Calculated properties

With LDA (VWN), we obtain for intermetallic ZrTaFe₂ [P4/mmm] a near-Fermi-level density of states (DOS, window half-width ≈ 0.2 eV) of 0.796 states/eV per atom, a mean Fermi velocity ⟨vF⟩ of 2.965 10⁵ m/s and a maximum local spin moment of 0.686 μB.

Calculations on Sc2O2Se [P-3m1] (-1% uniaxial strain along [0001]) with DFT (r2SCAN) yield a calculated VBM–CBM gap of 1.55 eV.

With DFT (r2SCAN), we obtain for the calcium scandium oxide CaSc₂O₄ [Fd3̄m] a mean electronic dielectric constant ε∞ of 3.781, a static refractive index n(0) averaged over directions of 1.945 and an optical anisotropy Δn (ne − no) of 0.000.

Calculations on Ge₂C₃ [C2/m] with GW (G0W0 from r²SCAN) yield a calculated VBM–CBM gap of 1.18 eV.

Calculations on SeF6 [Im-3m] (at 8 GPa) with CHGNet 0.3.0+D3(BJ) (machine-learned potential) yield a softest optical mode frequency at q = 0 (negative if unstable) of -127.6 1/cm.

Calculations on intermetallic WPt₂Cu [P4/mmm] ((100) in-plane biaxial strain of -1.5%) with HISS+SOC yield an atomic volume of 13.9 Å³/atom.

Calculations on Si₃GeO₈ [Pmmm] with DFT-PBEsol yield a formation energy from the elements of -2.50 eV/atom.

Calculations on AuCd-type PtMo with DFT (LDA) (remark: without LO-TO splitting) yield a highest optical phonon frequency at Γ of 236 1/cm.

Calculations on intermetallic Ti₆PdPb [Pm3̄] with LAK yield a calculated VBM–CBM gap of 0.00 eV.

Calculations on NaBC [P6₃/mmc] (+3% (0001) biaxial strain, out-of-plane dimension fixed) with DFT (LDA) yield a calculated VBM–CBM gap of 1.20 eV.

With DFT-PBEsol, we obtain for TiTaWGa [F-43m] (on the lattice of TiTaWAl) (remark: doubtful) a mean Fermi velocity ⟨vF⟩ of 2.043 10⁵ m/s.

With hybrid DFT (HSE06), we obtain for the aluminum gallium telluride AlGaTe₃ [Cc] ((100) in-plane biaxial strain of +2%) a cell parameter a of 7.404 Å, a lattice constant b of 12.91 Å, a c-axis length of 7.573 Å, a crystallographic density Dx of 4.743 g cm⁻³, a mean distance to the closest neighbouring atom of 2.604 Å and a shortest Te–X distance (X in the first shell) of 2.561 Å.